Y4SnSiS2 (space group I-4m2) by RPA@r2SCAN -> ΔH_mix relative to Y2SiS (I41/amd) and Y2SnS (I41/amd) 17.43 meV/atom